| formula | system | method | remark | result |
|---|---|---|---|---|
| the Σ33 (225)[1-10] symmetric tilt grain boundary in bcc Mo | - | RPBE | the same calculation in r2SCAN missed its lab check | interfacial energy of the grain boundary 1.580 J m-2 |
| Ge in place of one Cu atom in the top plane of the Cu(110) surface | - | rev-vdW-DF2 | - | height h of Ge above the top atoms of the bare surface 0.19 Å; distance of Ge from the ideal lattice position 0.19 Å; shortest Ge–Cu distance 2.55 Å; Bader charge on Ge 0.03 e; largest shift in a host atom's position 0.04 Å |
| ZnTe (zinc telluride) | ruthenium on the zinc site (RuZn) | HSE | - | E_ZPL (electron capture, initial charge 0) 1.30 eV; relaxation energy for electron capture in charge state 0 0.20 eV; average vibrational quantum for electron capture by a centre of charge 0 21 meV; lower bound on the Huang–Rhys factor S for electron capture in charge state 0 9.6; classical barrier height Eb for radiationless electron capture at defect charge 0 1.52 eV; luminescence band maximum for radiative capture of an electron by the defect with charge 0 1.10 eV |
| SrZrO3 with the perovskite structure | (001) film, -2% epitaxial strain, P21/m structure | LDA | not checked against measurements | strain energy referenced to the fully relaxed, stress-free cell 52.7 meV per formula unit; mean biaxial stress (negative if compressive) -6.5 GPa |